Ba7Bi7O18 [P-1] / r²SCAN+U / net spin moment: 0.00 μB/atom
Na4V2O7 [P2_12_12_1] / r²SCAN / net spin moment: 0.00 μB/atom
K28H26O [R3m] / r²SCAN+rVV10 / net spin moment: 0.00 μB/atom
Pb4Al6O13 [I-43m] / r²SCAN / net spin moment: 0.00 μB/atom
Ti2CuHg2 [I4/mmm] / r²SCAN+rVV10 / net spin moment: 0.48 μB/atom
Ca2PbSnSi2O10 [P2_1/c] / r²SCAN / net spin moment: 0.00 μB/atom
SrRhAs [P213] / r²SCAN / net spin moment: 0.00 μB/atom
CsDyMgSe3 [Cmcm] / r²SCAN+rVV10 (remark: 4f moments left out) / net spin moment: 0.00 μB/atom
Ga16RhSn6SbO40 [P1] / r²SCANh / net spin moment: 0.00 μB/atom
Ti4V2Ga2Ge4C3 [C2] / r²SCAN / net spin moment: 0.00 μB/atom
LiSr3AlSb2Se2 [P2/m] / r²SCAN+rVV10 / net spin moment: 0.00 μB/atom
Y2GaHf3N3 [C2/m] / r²SCAN / net spin moment: 0.00 μB/atom
tetragonal Y2Ge2O7 / r²SCAN / net spin moment: 0.00 μB/atom
Ca6CoVN6 [R3] / r²SCAN (remark: the magnetic order is undecided) / net spin moment: 0.14 μB/atom
Pt2AgHg2 [R-3m] / GGA-PBEsol / net spin moment: 0.00 μB/atom
PrNiIn [P-62m] / r²SCAN (remark: 4f moments left out) / net spin moment: 0.00 μB/atom
MgS [P4/m] / r²SCANh / net spin moment: 0.00 μB/atom
LuYAl2O6 [P21/m] / r²SCAN / net spin moment: 0.00 μB/atom
Dy31SbO48 [R3] / r²SCAN (remark: 4f moments left out) / net spin moment: 0.00 μB/atom
W2ReRh3 [P2_1/m] / r²SCAN / net spin moment: 0.00 μB/atom
SrPb5Cu2S7 [P1] / r²SCAN / net spin moment: 0.00 μB/atom
Ba4Al6O12(O2) [I-42m] / r²SCAN / net spin moment: 0.00 μB/atom
Ti3Ge [I4/mmm] / r²SCAN / net spin moment: 0.00 μB/atom
Ba4Bi2Te [I-42d] / r²SCAN+rVV10 / net spin moment: 0.00 μB/atom
Ta55Sb8Se10 [C2] / r²SCAN / net spin moment: 0.00 μB/atom
Ra2InSb2F [P42/mcm] / r²SCAN+rVV10 / net spin moment: 0.00 μB/atom
CuMgAlO3 [R3m] / r²SCAN / net spin moment: 0.00 μB/atom
BaAs2 [P21/c] / r²SCAN+rVV10 / net spin moment: 0.00 μB/atom
CaNd3Ta2N6 [C2/m] / r²SCAN (remark: 4f moments left out) / net spin moment: 0.00 μB/atom
Ba12Mn23BeP24 [I222] / HSEsol (remark: the magnetic order is undecided) / net spin moment: 0.08 μB/atom
La3SmNi4 [P3m1] / r²SCAN (remark: 4f moments left out) / net spin moment: 0.01 μB/atom
Mg2Ti3Pd17Au6 [P4/mmm] / r²SCAN / net spin moment: 0.00 μB/atom